Simulation summary

gaseous 1,3,5-C6H3F3, name: 1,3,5-trifluorobenzene; CCSD(T)//ωB97X-D3(BJ); vertical ionization potential: 9.94 eV; adiabatic ionization energy: 9.61 eV
diamond-cubic Ge, Mgᵢ, charge state +2, free-carrier scattering neglected, defect concentration 1 × 10²⁰ cm⁻³; r2SCAN + T-matrix and Boltzmann transport (remark: this method missed its lab check on dopants that give free carriers); average rate of phonon scattering by defects at 0.5 THz from bond-stiffness changes alone: 0.0025 ns⁻¹; average rate of phonon scattering by defects at 1 THz from bond-stiffness changes alone: 0.051 ns⁻¹; average rate of phonon scattering by defects at 1.5 THz from bond-stiffness changes alone: 0.41 ns⁻¹; average rate of phonon scattering by defects at 2 THz from bond-stiffness changes alone: 9.6 ns⁻¹; average rate of phonon scattering by defects at 3 THz from bond-stiffness changes alone: 34 ns⁻¹; average rate of phonon scattering by defects at 4 THz from bond-stiffness changes alone: 39 ns⁻¹
Al₆Re [#63], randomly distributed Re vacancies, defect-to-lattice-site ratio 6.1:100, corresponding to 43% of the rhenium positions; LDA on PBEsol geometries (remark: the perfect host distorts too); N(E_F): 0.37 states/(eV atom)
amorphous Al2O3 with 7.2 OH per nm², H2 adsorbed on a full inhibitor layer of butylphosphonic acid (bound by BuPO3H2 + OH* → PC4H10O3* + H2O; 5.4 per nm²), 1.11 nm² cell; transition-state theory on rev-vdW-DF2//r2SCAN+rVV10 (remark: r2SCAN+rVV10 missed its lab check on layers' densities and losses; one patch of a glass that a learned potential made; the reference surface relaxed to a lower form; the slab has a lower form); common logarithm of k_des in s⁻¹ for the molecularly adsorbed species leaving intact at 150 °C: 12.8; common logarithm of k_des in s⁻¹ for the molecularly adsorbed species leaving intact at 250 °C: 12.8; common logarithm of k_des in s⁻¹ for the molecularly adsorbed species leaving intact at 350 °C: 12.8; common logarithm of k_des in s⁻¹ for the molecularly adsorbed species leaving intact at 450 °C: 12.7